At the r2SCAN level, an In atom (with a share of the trapped electrons; neighbours O at 2.07, 2.07 and 2.14 Å; nearest metal In at 2.66 Å; 2.84 Å from the defect) at an O vacancy holding one H (charge -1; as H on metal; the missing O was bonded to 1 In, 1 Ga and 1 Zn; nearest metals Zn at 1.5 Å, Ga at 2.0 Å, In at 2.8 Å, In at 3.2 Å and Ga at 3.3 Å) in amorphous InGaZnO4 (cooled at 270 K/ps) (remark: not checked against measurements; a learned potential made the glass; it may ionize in a larger cell; metals trap two of the electrons, and in HSE06 such forms are almost never as stable as charge +1; without the cell's charged background, about 0.2 eV higher per unit of positive charge; with the core hole its sign may differ) shows an In 1s XPS binding energy shift (initial-state approximation) referenced to the mean of all In sites in the defect-free film of -0.02 eV and an initial-state In 1s core-level binding energy shift relative to the same atom in the defect-free structure of 0.23 eV.